First-principles data

Within PBE+D3(BJ), ordered Sn₀.₇₅Si₀.₂₅S₂ (space group P-3m1, no. 164) (keeping the Sn₃SiSe₈ lattice) is found to have a ⟨dNN⟩ of 2.574 Å and an average of the 3 shortest interatomic distances from the S site of 2.574 Å.

K₂CuBiI₆ (space group Fm-3m, no. 225) was studied in HSE, where its calculated bandgap equals 1.09 eV.